With PBE0-D3(BJ)/SMD//B3LYP-D4, we obtain for Hf–O bond scission in Hf(OH)₃-OHf(OH)₃, a molecular model of HfO₂, via acidic hydrolysis with H₃O⁺ in water (no further explicit waters, etchant at 1 mol/L, hydrolysis) (remark: this method missed its lab check; includes the metal's uptake of water; the metal may hold too few waters; with so few waters the separated reactants lie too high, so the etchant seems too reactive; forms with a further bridge, which can be much lower, were left out) a Gibbs energy of the reactant complex relative to the separated reactants (25 °C) of -91.7 kJ/mol, a Gibbs energy of the transition state relative to the separated reactants (Hf-O breaks, 25 °C) of -32.0 kJ/mol and a Gibbs energy of the product complex relative to the separated reactants (25 °C) of -39.7 kJ/mol.
With ωB97M-V/C-PCM//B3LYP-D4, we obtain for Si–N bond scission in Si(CH₃)(NH₂)₂-NHSiH₃, a molecular model of SiCN, via acidic hydrolysis with H₃O⁺ in water (3 added explicit waters, c(etchant) = 1 mol/L, along the associative path) (remark: this method missed its lab check) a Gibbs energy of the reactant complex relative to the separated reactants (25 °C) of -25.3 kJ/mol, a Gibbs energy of the first transition state relative to the separated reactants (Si-O forms, 25 °C) of -9.7 kJ/mol, a Gibbs energy of the first intermediate relative to the separated reactants (adduct, 25 °C) of -20.2 kJ/mol, a Gibbs energy of the second intermediate relative to the separated reactants (adduct, 25 °C) of -6.4 kJ/mol, a Gibbs energy of the third transition state relative to the separated reactants (H transfer, 25 °C) of 5.6 kJ/mol and a Gibbs energy of the third intermediate relative to the separated reactants (adduct, 25 °C) of -49.2 kJ/mol.